Crystal, Symmetry, Case, Functional, Remark, Result
diamond-cubic Ge, Fd-3m, "Bi on Ge's site next to a vacancy of Ge, at the measured lattice, charge -2, spin 1/2, about Cs symmetry, nucleus: Ge with 4 Ge at 2.45 to 2.48 Å, 4.26 Å from the atom with the most spin, mean of 2 alike", DD-PBE0 on HSE06 geometries, probably depends on the cell's size; sensitive to the k-mesh, net spin on the atom (in its Voronoi cell) 0.029 electrons
Si2Cl6* → 2 SiCl3* on Si-terminated C54 TiSi2(111) with 1.7 C6H6/nm² preadsorbed, -, 1.82 nm² cell, r²SCAN+rVV10//rev-vdW-DF2, "the same calculation in rev-vdW-DF2 missed its lab check on clean surfaces' barriers; only an estimate, as no saddle converged; the clean surface's cell may differ in width; the clean surface's value is doubtful", "energy of the transition state less that on the clean surface, both relative to the gas -0.62 eV"
"(-111)-oriented monoclinic HfO2 with a hydroxylated surface holding 2.3 terminal OH, 2.3 bridged OH and 2.3 H2O per square nanometre", -, "C atom (bonded to 3 H and C) of intact adsorbed EtOH, coverage 0.76 per nm²", PBEsol ΔSCF on r²SCAN+rVV10 geometries, "its lab check passed, but had no case like this", "core-level C 1s binding energy (from the vacuum level of the adsorbate-free surface, calibrated to one measured line) 290.60 eV"
post-reaction complex of the ligand exchange RhF6 + In(CH3)3 → Rh(CH3)F5 + In(CH3)2F in the gas phase, -, quartet, ωB97X-D3(BJ), -, In-F distance (bond that the reaction forms) 1.95 Å; In-F Mayer bond order (bond that the reaction forms) 0.84
"4H-SiC(0001), with one H on each top Si atom", -, "etch step (*C)3Si• + CHF3(g) → (*C)3SiF + CHF2(g) (the dangling bond taking F from CHF3), 0.98 nm² cell", r²SCAN+rVV10, this method missed its lab check on barriers; on the hexagonally stacked one of this polytype's two terraces; semilocal DFT tends to lower or remove radicals' barriers, "activation barrier (from the adsorbed state) 0.97 eV; transition-state energy (relative to the separated reactants) 0.83 eV; reverse barrier (from the adsorbed products) 2.18 eV; overall barrier (largest rise from any state to a later one, desorption included) 0.97 eV"
amorphous In-Zn oxide (In:Zn = 2:1), -, "O atom (bonded to 1 In and 2 Zn; 2.63 Å from the defect) at interstitial H (charge -1; as a hydroxyl; nearest metals Zn at 2.3 Å, Zn at 2.4 Å, Zn at 2.7 Å, In at 2.7 Å and In at 3.0 Å)", r2SCAN, "such values missed their lab check; a learned potential made the glass; it may ionize in a larger cell; metals trap two of the electrons, and in HSE06 such forms are almost never as stable as charge +1; the sign means little, as η is near 1", quadrupole coupling C_Q of ¹⁷O -5.45 MHz; field-gradient asymmetry η 0.95
La2O3 glass, -, "reaction La-O + CH3OH → La-OCH3 + H-O of one molecule with one La-O bond, at one 2.48 Å bond picked as typical, with the attacked La bonded to 7 O, and the leaving O to 4 La at angles of 93°, 98° and 103° to the bond, in the product", r²SCAN+rVV10, a learned potential made the glass; other bonds change too; the molecule falls apart with no barrier; the attacked bond doesn't fully break, distance from the attacked La to the leaving O 2.69 Å; distance from the attacked La to the molecule's O 2.79 Å; distance from the molecule's O to the transferred H 1.75 Å; distance from the leaving O to the transferred H 0.98 Å
reaction Al(CH3)2(Cp)* → Al(CH3)(Cp)* + CH3* on Al-terminated NiAl(100), -, -, r²SCAN+rVV10//rev-vdW-DF2, "this method puts whole depositions too far uphill; an adsorbate's ring lies on the surface, and has nearly left its metal", reaction energy (each species adsorbed separately) -0.21 eV
amorphous In-Ga-Zn oxide (In:Ga:Zn = 3:2:1), -, "O atom (bonded to 1 In, 1 Ga and 1 Zn; 3.66 Å from the defect) at an O vacancy holding one H (charge -1; as H on metal; the missing O was bonded to 3 In; nearest metals In at 1.9 Å, In at 2.0 Å, In at 2.4 Å, In at 3.0 Å and Ga at 3.5 Å)", r2SCAN, "such values missed their lab check; a learned potential made the glass; metals trap two of the electrons, and in HSE06 such forms are almost never as stable as charge +1", quadrupole coupling C_Q of ¹⁷O 5.99 MHz; field-gradient asymmetry η 0.38
Pt(111)/w-Al0.67Sc0.33N(0001)/Pt(111) capacitor in short circuit, -, "8 cation planes thick, ordered alloy with zigzag chains of the rarer cation, fcc Pt strained to fit the film, single domain, with 1/3 F added for each outermost cation at its top interface, polarized away from the top interface", r²SCAN+rVV10, not checked against measurements; an interface reacted; includes any change in the interface's reconstruction, "energy change from the stoichiometric interface (relative to F2 at 0 K, uncorrected) -2.45 eV per F added"
wurtzite gallium nitride, -, "B–Fe complex (B(Ga)–Fe(Ga)), net spin 5 μB at charge 0 and 4 μB at charge -1", DD-r²SCAN, such values missed their lab check, vertical emission energy if radiative (electron capture at charge 0) 0.21 eV; vertical photoionization energy (electron release from charge -1) 1.35 eV; vertical emission energy if radiative (hole capture at charge -1) 2.34 eV; vertical photoionization energy (hole release from charge 0) 3.48 eV
gas-phase protolysis Ir(acac)3 + HI → Ir(acac)2I + Hacac, -, "Hacac: acetylacetone (enol), acac: acetylacetonate", ωB97M-V//ωB97X-D3(BJ), -, Eckart tunneling factor at the highest transition state (100 °C) 1; Eckart tunneling factor at the highest transition state (200 °C) 1; Eckart tunneling factor at the highest transition state (300 °C) 1; Eckart tunneling factor at the highest transition state (400 °C) 1
"hydroxylated wurtzite ZnO(0001), with 5.6 bridging OH per nm²", -, "N atom (in C5H15N2Sn; bonded to 2 C and Sn, and to Zn of the surface) of the adsorbed product of the step O-H* + SnMe(NMe2)3 → O-SnMe(NMe2)2* + HNMe2, coverage 0.92 per nm²", r²SCAN ΔSCF on r²SCAN+rVV10 geometries, not checked against measurements; the slab has an unscreened polarization field; the product may have lower forms, core-level N 1s binding-energy shift (relative to N bonded to 2 C and Sn in gaseous SnMe(NMe2)3) -1.80 eV; initial-state part of the N 1s shift (relative to N bonded to 2 C and Sn in gaseous SnMe(NMe2)3) -0.54 eV; final-state (screening) part of the N 1s shift (relative to N bonded to 2 C and Sn in gaseous SnMe(NMe2)3) -1.26 eV
tantalum arsenide, I4_1md, "freestanding 1.17 nm thick membrane with (001) surface orientation, made, 8 atomic layers, unlike faces with the top one Ta-terminated, with 8.4 F atoms/nm² adsorbed in an ordered layer on the top face, 300 K, current along the less conductive in-plane <100> axis", RPBE on rescaled r²SCAN geometries, not checked against measurements; for the clean film: a lower magnetic state may have been missed, ratio to the clean film's ballistic conductance (along the same crystal direction) 0.769
"heavily aluminum-doped ZnTe (F-43m, 1.1×10²¹ dopant atoms/cm³ on 6.25% of the zinc sites)", -, "periodic array of neutral dopants, at the undoped r2SCAN+rVV10 lattice, no spin-orbit coupling", r2SCAN, not checked against measurements, Fermi level above the conduction band edge (undoped host with as many electrons in rigid bands) 0.693 eV; density of states at the Fermi level (undoped host with as many electrons in rigid bands) 7.2e+21 per eV per cm³
unsupported 6-cation-layer slab model of the rutile (P42/mnm) TiO2 (110) surface, -, "2×1 cell, bare, doped with 1 Ba for Ti and 1 O vacancy per 38 Å² cell, dopants in the outermost cation layer", LDA on r²SCAN+rVV10 geometries, not checked against measurements, solution energy (taking up rock-salt BaO and giving off rutile TiO2) -0.856 eV per Ba; change on doping in the vacuum-level step (face near the dopants minus far face) -1.16 eV
"a single Hf adatom on Si(100)-(2×1), with one Cl on each dimer atom", -, -, r²SCAN+rVV10, "this method missed its lab check on metal adatoms; one such structure, met by chance", "adsorption energy from the free atom, once it has entered or rearranged the surface -7.163 eV"
gallium dangling bond back-bonded to three nitrogen atoms near the interface of SiO2 on polar GaN faces, -, "0.7 Å into the GaN from interface 1, the Ga face, (0001), of GaN against SiO2, total charge 0, reaction: among the atoms of Ga• + H2S, a step that breaks Ga-O, Ga-O and S-H and forms Ga-H and Ga-S", HISS, one path at one site in one model; not checked against measurements, energy of the initial state relative to the neutral dangling bond alone and H2S in the gas 0.86 eV; energy of the final state relative to the neutral dangling bond alone and H2S in the gas -0.45 eV
clean cation-polar (A) InP(111)-2×2 surface, -, "reaction H2O(g) → OH* + H* (dissociative adsorption; OH goes to the In atom and H to the P atom) at two bonded surface atoms (bare In and bare P), 1.80 nm² cell", transition-state theory on ωB97M-V//r²SCAN+rVV10, r2SCAN+rVV10 missed its lab check on barriers, "log10 of the rate of crossing the barrier in s⁻¹ (from the gas at 1 Torr, per free site, 400 °C) -2.5; log10 of the rate of crossing the barrier in s⁻¹ (from the gas at 1 Torr, per free site, 550 °C) -1.5; log10 of the rate of crossing the barrier in s⁻¹ (from the gas at 1 Torr, per free site, 700 °C) -0.8; log10 of the rate constant of crossing the barrier in s⁻¹ (from the adsorbed state, 400 °C) 3.5; log10 of the rate constant of crossing the barrier in s⁻¹ (from the adsorbed state, 550 °C) 5.1; log10 of the rate constant of crossing the barrier in s⁻¹ (from the adsorbed state, 700 °C) 6.2"
amorphous In-Ga mixed oxide with a molar In-to-Ga ratio of 2:1, -, "In atom (with a share of the trapped electrons; neighbours O at 2.16, 2.17, 2.20 and 2.64 Å; nearest metal In at 2.83 Å; 4.54 Å from the defect) at interstitial H (charge -1; as a hydroxyl; nearest metals Ga at 2.5 Å, In at 2.6 Å, In at 2.7 Å, Ga at 2.8 Å and In at 3.5 Å)", r2SCAN, "such values missed their lab check, which had only other elements; a learned potential made the glass; it may ionize in a larger cell; metals trap two of the electrons, and in HSE06 such forms are almost never as stable as charge +1", quadrupole coupling C_Q of ¹¹⁵In -377 MHz; field-gradient asymmetry η 0.18
gold, Fm-3m, "helium interstitial at the 60-degree dislocation with a 1/2⟨110⟩ Burgers vector, Burgers vector 1/2⟨110⟩, line along ⟨110⟩, glide plane (111), one defect per 8.7 Å of line", r²SCAN on PBEsol geometries, this method missed its lab check in other metals, binding energy to the dislocation (positive if they attract) 1.08 eV
SiH2I2 adsorbed on Si-terminated MnP-structured RhSi(011) (b < a < c) precovered with 8.8 Cl nm⁻², -, 1.58 nm² cell, r²SCAN+rVV10//rev-vdW-DF2, the same calculation in rev-vdW-DF2 missed its lab check on clean surfaces; an adsorbed state may be short-lived; it may split as it lands; it binds differently on the clean surface, change in adsorption energy from the clean surface (positive if weaker) 0.07 eV
gaseous Mo(iPrCp), -, name: (isopropylcyclopentadienyl)molybdenum, r²SCAN-D4//ωB97X-D3(BJ), -, adiabatic electron affinity 1.07 eV
amorphous oxide with a metal composition of In:Ga:Zn = 2:3:1, -, "O atom (bonded to 2 In and 1 Ga; 3.58 Å from the defect) at an O vacancy (charge +2; the missing O was bonded to 1 In and 2 Ga; nearest metals Ga at 2.3 Å, Ga at 2.4 Å, In at 2.6 Å, Zn at 2.8 Å and Ga at 3.1 Å)", HSE06 on r²SCAN geometries, such values missed their lab check; a learned potential made the glass; includes a lasting rearrangement of the glass, quadrupole coupling C_Q of ¹⁷O 5.31 MHz
InAl3P4, P-43m, "Fe on In's site, an ordered alloy, with the pure elements as reservoirs", HSE06, a hybrid suits this metal reservoir poorly; not checked against measurements, formation energy with Fermi level in mid gap 0.72 eV; most stable charge with Fermi level in mid gap -1 e; formation energy with Fermi level at valence band top (charge 0) 0.91 eV; formation energy with Fermi level at valence band top (charge -1) 1.93 eV
"(2×1)-reconstructed diamond(100) surface, each dimer carbon bonded to a single H", -, "etch step (*C)2(*CH)CH + H2O(g) → (*C)(*CH)CH(OH) + *CH (H2O breaking the C-C back bond), 1.01 nm² cell", RPBE//r²SCAN+rVV10, r2SCAN+rVV10 missed its lab check on barriers, activation barrier (from the adsorbed state) 5.27 eV; transition-state energy (relative to the separated reactants) 5.33 eV; reverse barrier 1.24 eV; overall barrier (largest rise from any state to a later one) 5.33 eV
amorphous Ga-Zn mixed oxide with a molar Ga-to-Zn ratio of 1:5, -, "O atom (bonded to 1 Ga and 3 Zn; 2.80 Å from the defect) at an O vacancy holding one H (charge +1; as H on metal; the missing O was bonded to 1 Ga and 3 Zn; nearest metals Ga at 1.7 Å, Zn at 2.0 Å, Zn at 2.3 Å, Zn at 2.4 Å and Zn at 3.4 Å)", r2SCAN, such values missed their lab check; a learned potential made the glass, quadrupole coupling C_Q of ¹⁷O 1.87 MHz; field-gradient asymmetry η 0.65
amorphous Ga-Zn mixed oxide with a molar Ga-to-Zn ratio of 5:1, -, "Ga atom (with a share of the trapped electrons; neighbours O at 1.92, 1.95, 2.00 and 2.01 Å; nearest metal Ga at 2.53 Å; 1.65 Å from the defect) at an O vacancy (charge 0; the missing O was bonded to 3 Ga; nearest metals Ga at 1.5 Å, Ga at 1.6 Å, Ga at 2.3 Å, Ga at 3.4 Å and Ga at 3.4 Å)", r2SCAN, not checked against measurements; a learned potential made the glass; with the core hole its sign may differ, initial-state Ga 1s binding-energy shift (relative to its element's mean in the defect-free film) -0.11 eV; initial-state Ga 1s binding-energy shift (relative to the same atom without the defect) 0.15 eV
amorphous Al2O3 bearing 7.2 fluorine atoms per square nanometer, -, "intact adsorbed MgCp2, coverage 0.90 per nm²", r²SCAN on r²SCAN+rVV10 geometries, "one small patch, and a learned potential made the glass; the surface is metastable, as it has a lower form; partly dissociated, with a bond stretched by over 18%; a bond of the surface opens", shift of the vacuum level by the adsorbate (relative to the adsorbate-free surface) -1.10 eV
reaction Ir(hfac)(CO)* → Ir(hfac)* + CO* on Ir(100), -, hfac: hexafluoroacetylacetonate, r²SCAN+rVV10//rev-vdW-DF2, this method puts whole depositions too far uphill; a bond is so stretched that an adsorbate may be little more than its pieces, reaction energy (each species adsorbed separately) -0.07 eV
reaction Ni(iPr-dad)2* → Ni(iPr-dad)* + iPr-dad* on Ni/Si-terminated NiSi(111) precovered with 3.9 I per nm², -, "1.54 nm² cell, iPr-dad: 1,4-diisopropyl-1,4-diazabutadiene", harmonic transition-state theory on RPBE//rev-vdW-DF2, "a lower path may have been missed; may be too fast, as any rise to the separated fragments isn't counted; the reactant is unbound in this method, so this means little", log10 of the forward rate constant in s⁻¹ (200 °C) 0.3; log10 of the forward rate constant in s⁻¹ (300 °C) 2.4; log10 of the forward rate constant in s⁻¹ (400 °C) 3.9
clean Ta(110) surface, -, "surface Ta atom (bonded to H and 10 Ta, and to F of the adsorbate; level with the adsorbate-free surface's top heavy atom) beside reacted HF (split into F (on Ta) and H (on Ta)), coverage 0.81 per nm²", PBEsol ΔSCF on r²SCAN+rVV10 geometries, "its lab check passed, but had no case like this; other products may be lower", "core-level Ta 4f7/2 binding energy (from the Fermi level, calibrated to one measured line) 22.19 eV; core-level Ta 4f7/2 binding-energy shift (relative to the substrate's own line) 0.62 eV"